Calculated properties

compound, symmetry, functional, result
trigonal Ba₃PdTe₂O₉, "P3̄m1, trigonal", r2SCAN meta-GGA, bulk modulus 125 GPa
Nb7B4C4, Immm, r2SCAN meta-GGA, states at the Fermi level 0.19 per eV per atom
tetragonal Li₂BaSiS₄, "I4̄2m, tetragonal", r2SCAN meta-GGA, electron effective mass 0.45 m_e
CoMn2S4, C2/m, r2SCAN meta-GGA, states at the Fermi level 0.38 per eV per atom